Formula & Space group & Case & Method & Result \\
\hline
Sn4PtS2Se8 & P3m1 & - & r2SCAN+rVV10 & a 3.768 Å; lattice constant c 29.98 Å \\
Au5Ag & P4/mmm & Mg substituting for Ag, 1 in 4 & r2SCAN & a 2.938 Å; lattice constant c 12.14 Å; average nearest-neighbor distance at the 12-coordinate dopant site 2.890 Å; ΔV_atom/V_atom -0.149 % \\
BaMoO₄ & I4₁/amd & P_O center, substituted fraction x = 1/32 & HSE06 & a 8.109 Å; lattice constant c 7.149 Å; average distance from the impurity site to its closest neighbour 2.259 Å; ΔV_atom/V_atom 2.210 % \\
MnRh₆Pt & Pmmm & - & r2SCAN & a 3.819 Å; length of lattice vector b 5.400 Å; lattice constant c 5.400 Å \\